1. amorphous Al2O3 between TiN(001) electrodes with 5.2 more O per nm², N atom (bonded to 6 Ti at 2.10 to 2.17 Å; 3.0 Å from the defect's centre; 2.1 Å into the electrode from the electrode's outer plane) at O on N's site (4.3 Å into the electrode from the electrode's outer plane) in a stack: LAK ΔSCF on r²SCAN geometries (remark: atoms' shifts narrowly missed their lab check; one small model of the interface; the stack has a lower, rebuilt form) N 1s core-electron binding energy (CEBE) from the Fermi level, with one-line calibration to experiment 397.12 eV, N 1s binding energy shift with respect to the average peak position within the electrode without the defect -0.12 eV
2. amorphous HfO<sub>2</sub> on an amorphous In<sub>2</sub>O<sub>3</sub> substrate, added N atom (bonded to 2 In at 2.04 to 2.08 Å and 2 Hf at 2.06 to 2.18 Å; 0.1 Å into the amorphous In2O3 from the interface) at an O vacancy with 2 N in place of 2 O beside it (charge +6; 0.7 Å into the amorphous In2O3 from the interface) in a stack: r²SCAN ΔSCF on HSE06 geometries (remark: atoms' shifts narrowly missed their lab check; one small model of the interface; includes a wider rearrangement of the stack; an unsure alignment; atoms move off their sites; the defect has rebonded away from its first site) N 1s photoelectron binding energy E<sub>b</sub> (from the a-In<sub>2</sub>O<sub>3</sub> valence-band top, scale anchored to one experimental line) 394.38 eV
3. amorphous HfO<sub>2</sub> on an amorphous In<sub>3</sub>GaZn<sub>2</sub>O<sub>8</sub> substrate, added N atom (bonded to 1 H at 1.01 Å, 1 Ga at 1.87 Å, 1 Zn at 1.91 Å and 1 Hf at 2.17 Å; 0.6 Å into the amorphous In3GaZn2O8 from the interface) at N on O's site with added H (charge 0; 0.9 Å into the amorphous In3GaZn2O8 from the interface) in a stack: HSE06 ΔSCF (remark: atoms' shifts narrowly missed their lab check; one small model of the interface) N 1s photoelectron binding energy E<sub>b</sub> (from the a-In<sub>3</sub>GaZn<sub>2</sub>O<sub>8</sub> valence-band top, scale anchored to one experimental line) 394.62 eV
4. pristine β-Si<sub>3</sub>N<sub>4</sub>(10-10), surface N atom (bonded to 3 Si; 2.0 Å below the adsorbate-free surface's top heavy atom; N-Si 1.75 to 1.77 Å) beside intact adsorbed aniline, surface coverage 0.76 nm⁻²: PBEsol ΔSCF on r²SCAN+rVV10 geometries (remark: its lab check passed, but had no case like this; at best metastable, as a reacted form is lower; a bond of the surface opens) N 1s binding energy (referenced to the vacuum level of the adsorbate-free surface, calibrated to one measured line) 403.48 eV, N 1s chemical shift referenced to the substrate's own N 1s line -0.18 eV
5. hydroxylated wurtzite ZnO(0001) (5.6 bridging OH/nm²), N atom (in NH2; bonded to 2 H, and to 2 Zn of the surface) of the adsorbed product of the step OH* + NH3 → NH2* + H2O, surface coverage 0.92 nm⁻²: r²SCAN ΔSCF on r²SCAN+rVV10 geometries (remark: the slab has an unscreened polarization field; the slab's own field lowers the top's lines by roughly 0.2 eV against the substrate's; the product may have lower forms) N 1s binding energy (referenced to the vacuum level of the adsorbate-free surface, calibrated to one measured line) 401.26 eV
6. hydroxylated monoclinic ZrO2(-111), with 4.5 bridging OH per nm², N atom (in C4H12N2Zr; bonded to 2 C and Zr, and to Zr of the surface) of the adsorbed product of the step O-H* + O-Zr(NMe2)3* → (O)2Zr(NMe2)2* + HNMe2 (earlier: Zr(NMe2)4 binds at O-H and loses NMe2 as HNMe2), coverage 0.75 per nm²: r²SCAN ΔSCF on r²SCAN+rVV10 geometries (remark: its lab check passed, but had no case like this; the product may have lower forms) N 1s binding energy (referenced to the vacuum level of the adsorbate-free surface, calibrated to one measured line) 402.52 eV
7. bare, unpassivated (110) GaAs, N atom (bonded to 2 C and Ti; one of 2 alike) of intact adsorbed Ti(NMe2)4, surface coverage 0.74 nm⁻²: r²SCAN ΔSCF on r²SCAN+rVV10 geometries (remark: its lab check passed, but had no case like this) N 1s binding energy (referenced to the vacuum level of the adsorbate-free surface, calibrated to one measured line) 403.30 eV
8. monoclinic HfO<sub>2</sub>(001) after amination, with bridge-bonded NH<sub>2</sub> at 3.8 nm⁻² and bridge-bonded OH at 3.8 nm⁻², surface N atom (bonded to 2 H and Hf, and to F of the adsorbate; 1.1 Å above the adsorbate-free surface's top heavy atom) beside reacted F2 (split into F (on N) and F (on Hf)), surface coverage 0.95 nm⁻²: r²SCAN ΔSCF on r²SCAN+rVV10 geometries (remark: its lab check passed, but had no case like this; the surface is metastable, as it has a lower form; other products may be lower; less sure, as electrons probably drifted into a level that the hole pulls down) N 1s binding energy (referenced to the vacuum level of the adsorbate-free surface, calibrated to one measured line) 406.88 eV
9. SiO<sub>2</sub>(101) (α-cristobalite, single SiOH: 4.9 nm⁻²), N atom (in a molecule with no bond to the surface; bonded to 2 H and Si; accepting an H bond from O, donating an H bond to O) of intact adsorbed SiMe3(NH2), surface coverage 0.61 nm⁻²: HSE06 ΔSCF on r²SCAN+rVV10 geometries (remark: its lab check passed, but had no case like this) N 1s binding energy (referenced to the vacuum level of the adsorbate-free surface, calibrated to one measured line) 404.35 eV
10. adsorbate-free Ge(100) with buckled Ge-Ge dimers in a p(2×2) arrangement, N atom (in C9H17N2Zr; bonded to 2 C and Zr) of the adsorbed product of the step ZrCp(NMe2)3 → Zr(C5H5)(NMe2)2* + NMe2*, surface coverage 0.78 nm⁻²: HSE06 ΔSCF on r²SCAN+rVV10 geometries (remark: its lab check passed, but had no case like this; the product may have lower forms) N 1s binding energy (referenced to the vacuum level of the adsorbate-free surface, calibrated to one measured line) 403.30 eV
11. bare, unpassivated (100) TiN, surface N atom (bonded to 5 Ti, and to Si of the adsorbate; 0.4 Å above the adsorbate-free surface's top heavy atom) beside intact adsorbed SiBr4, surface coverage 0.86 nm⁻²: PBEsol ΔSCF on r²SCAN+rVV10 geometries (remark: its lab check passed, but had no case like this; partly dissociated, with a bond stretched by over 18%; at best metastable, as a reacted form is lower) E<sub>B</sub>(N 1s) (E<sub>F</sub> = 0, calibrated to one experimental line) 397.57 eV, N 1s chemical shift referenced to the substrate's own N 1s line 0.13 eV
12. amorphous Al<sub>2</sub>O<sub>3</sub> with 7.2 OH groups/nm², N atom (bonded to 2 C and Zr; accepting an H bond from O) of intact adsorbed ZrCp(NMe2)3, surface coverage 0.45 nm⁻²: PBEsol ΔSCF on r²SCAN+rVV10 geometries (remark: its lab check passed, but had no case like this; one small patch, and a learned potential made the glass; the surface is metastable, as it has a lower form; at best metastable, as a reacted form is lower; a bond of the surface opens) N 1s binding energy (referenced to the vacuum level of the adsorbate-free surface, calibrated to one measured line) 403.23 eV
13. bare, distorted (100) surface of cubic TaN, surface N atom (bonded to 4 Ta, and to Si of the adsorbate; 0.2 Å above the adsorbate-free surface's top heavy atom) beside intact adsorbed trisilylamine, surface coverage 0.65 nm⁻²: r²SCAN ΔSCF on r²SCAN+rVV10 geometries (remark: its lab check passed, but had no case like this; the thin slab distorts; the surface is metastable, as it has a lower form; the slab is probably too thin, so it may be 0.4 eV off; at best metastable, as a reacted form is lower; a bond of the surface opens) E<sub>B</sub>(N 1s) (E<sub>F</sub> = 0, calibrated to one experimental line) 397.90 eV, N 1s chemical shift referenced to the substrate's own N 1s line -0.52 eV, N 1s XPS shift due to initial-state effects, measured from the substrate's own peak -0.73 eV, relaxation contribution to the N 1s chemical shift with respect to the substrate peak 0.21 eV
14. amorphous SiO<sub>2</sub> on an amorphous InGaZnO<sub>4</sub> substrate, added N atom (bonded to 1 H at 1.02 Å and 3 In at 2.14 to 2.18 Å; 1.2 Å into the amorphous InGaZnO4 from the interface) at an O vacancy with added NH (charge 0; 1.6 Å into the amorphous InGaZnO4 from the interface) in a stack: PBEsol ΔSCF on HSE06 geometries (remark: atoms' shifts narrowly missed their lab check; one small model of the interface) N 1s photoelectron binding energy E<sub>b</sub> (from the a-InGaZnO<sub>4</sub> valence-band top, scale anchored to one experimental line) 396.30 eV
15. (111)-oriented bixbyite In<sub>2</sub>O<sub>3</sub> with a bare surface, N atom (bonded to 2 C and Hf) of intact adsorbed HfCp(NMe2)3, surface coverage 0.56 nm⁻²: HSE06 ΔSCF on r²SCAN+rVV10 geometries (remark: its lab check passed, but had no case like this; at best metastable, as a reacted form is lower) N 1s binding energy (referenced to the vacuum level of the adsorbate-free surface, calibrated to one measured line) 402.76 eV
16. pristine Cu(111), N atom (in C8H24N4Ta; bonded to 2 C and Ta; one of 4 alike) of the adsorbed product of the step Ta(NMe2)5 → Ta(NMe2)4* + NMe2*, surface coverage 1.14 nm⁻²: RPBE ΔSCF on r²SCAN+rVV10 geometries (remark: its lab check passed, but had no case like this; the product may have lower forms; the hole is probably overscreened in this small cell) E<sub>B</sub>(N 1s) (E<sub>F</sub> = 0, calibrated to one experimental line) 399.00 eV